Calculated properties

Q: What does DFT (r2SCAN) give for TaLiNa2S4 in P-42m (uniaxial [100] strain of -1%) (remark: without LO-TO splitting)?
A: The highest zone-center phonon frequency is 444 cm-1.

Q: What does DFT (r2SCAN) give for RbSbO2 in C2/c?
A: The static dielectric constant is 9.3.